Simulation summary

Q: What does LDA give for a 2D slab of Cd2AsPSe6 (R3, rhombohedral) (N = 2 layers) (remark: doubtful)?
A: The VBM depth below vacuum is 6.1 eV.